Formula & System & Functional & Remark & Result \\
\hline
gaseous Pd(OAc)⁺ & singlet, cation of: (acetato)palladium & ωB97X-D3(BJ) & - & Pd-O distance (center to ligand) 1.962 Å; O-Pd-O angle 66 degrees \\
gaseous GeMe3(NEtMe) & name: (ethylmethylamino)trimethylgermane & ωB97M-V without VV10//ωB97X-D3(BJ) & not checked against measurements & mean static electronic polarizability 17.0 Å³ \\
adsorbed HF on a bare monoclinic HfO2 (-111) surface & coverage 0.76 per nm², reacted: split into F (on Hf) and H (on O), 1 F-H bond opened & RPBE-D3//r2SCAN+rVV10 & not checked against measurements & reactive adsorption energy from the gas (negative if exothermic) -1.81 eV \\
amorphous mixed oxide of indium, gallium and zinc in the atomic proportions 3:1:1 & O atom (bonded to 2 In and 1 Zn; 2.99 Å from the defect) at an O vacancy holding one H (charge -1; as H on metal; the missing O was bonded to 2 In and 2 Zn; nearest metals Ga at 1.6 Å, In at 1.6 Å, Zn at 2.1 Å, Ga at 3.2 Å and Zn at 3.4 Å) & DFT (r2SCAN) & not checked against measurements; a learned potential made the glass; it may ionize in a larger cell; metals trap two of the electrons, and in HSE06 such forms are almost never as stable as charge +1; without the cell's charged background, about 0.2 eV higher per unit of positive charge; with the core hole its sign may differ & initial-state O 1s binding-energy shift (relative to its element's mean in the defect-free film) -0.55 eV; initial-state O 1s binding-energy shift (relative to the same atom without the defect) -0.01 eV \\